Calculated properties

[DFT-HSE06] CaY2Cu6 (space group No. 191), neutral Cu self-interstitial (Cu(i)), 27-atom cell: electronic density of states near the Fermi level (within about 0.4 eV) = 0.477 states/eV per atom
[DFT-PBEsol] Y2Ni4ZnAs3 (space group P-4m2), neutral Ni interstitial, 30-atom cell: electronic density of states near the Fermi level (within about 0.4 eV) = 0.523 states/eV per atom
[DFT-PBEsol] LaHfP2 (space group No. 166), neutral Hf-site vacancy (VHf), 28-atom cell: electronic density of states near the Fermi level (within about 0.4 eV) = 0.297 states/eV per atom
[DFT-PBEsol] Mg2Ag3Cd3 (space group No. 187) (remark: doubtful): electronic density of states near the Fermi level (within about 0.4 eV) = 0.280 states/eV per atom
[r²SCAN+rVV10] TaNiGe (space group Pnma): electronic density of states near the Fermi level (within about 0.4 eV) = 0.518 states/eV per atom
[DFT (LDA)] MoNi5 (space group No. 216): electronic density of states near the Fermi level (within about 0.4 eV) = 0.985 states/eV per atom
[BEEF-vdW] MgPt2Pd8 (space group P-1): electronic density of states near the Fermi level (within about 0.4 eV) = 1.300 states/eV per atom
[r²SCAN+SOC] Sc2C (space group P-3m1), Ti substituting for Sc, 1 in 18: electronic density of states near the Fermi level (within about 0.4 eV) = 0.772 states/eV per atom
[r²SCAN+SOC] YAu2Al3 (space group No. 191): electronic density of states near the Fermi level (within about 0.4 eV) = 0.264 states/eV per atom
[DFT-r2SCAN] Ti4Zn (space group I4/mmm), neutral Ti vacancy (next to 12 Ti), 25-atom cell: electronic density of states near the Fermi level (within about 0.4 eV) = 1.126 states/eV per atom
[DFT-PBEsol] ordered InAs0.25Sb0.75 (space group No. 2), neutral Sb-on-As antisite defect (SbAs), 32-atom cell: electronic density of states near the Fermi level (within about 0.4 eV) = 0.556 states/eV per atom
[DFT-PBEsol] MoMnFeAl (space group No. 99), vanadium-for-Mn substitution, 1 in 8: electronic density of states near the Fermi level (within about 0.4 eV) = 0.732 states/eV per atom
[r²SCAN-L] Ir2Ni (space group No. 62): electronic density of states near the Fermi level (within about 0.4 eV) = 1.361 states/eV per atom
[DFT-HSE06] Mg2VIn3S8 (space group R-3m), neutral Mg-on-In antisite, 28-atom cell: electronic density of states near the Fermi level (within about 0.4 eV) = 0.202 states/eV per atom, spin polarization near the Fermi level = 57.25 %, total spin moment per cell = 3 μ_B, maximum local spin moment = 1.676 μ_B
[DFT-HSE06] Fe6Co4PtNi (space group No. 99), Ir-for-Co substitution (IrCo) (site 1 of 4), 25% Ir: electronic density of states near the Fermi level (within about 0.4 eV) = 0.270 states/eV per atom, spin polarization near the Fermi level = -25.07 %, total spin moment per cell = 27.88 μ_B, maximum local spin moment = 3.534 μ_B
[DFT-PBEsol] MgAu5Al (space group P4/mmm): electronic density of states near the Fermi level (within about 0.4 eV) = 0.289 states/eV per atom